DFT (LDA) run on NbNi₇ (Fm3̄m) finished: net magnetization = 0.00 Bohr magnetons per atom
DFT-PBEsol run on FeCo₂B (Pnma), under biaxial strain of +2.4% in the (010) plane, other dimensions fixed finished: net magnetization = 1.17 Bohr magnetons per atom
PBEsol+SOC run on Co₃CuNi₄ (P4/mmm) finished: net magnetization = 0.90 Bohr magnetons per atom
LDA+U run on C₁₄H₈Fe₂N₆O₄S₄ (P1̄) finished: net magnetization = 0.05 Bohr magnetons per atom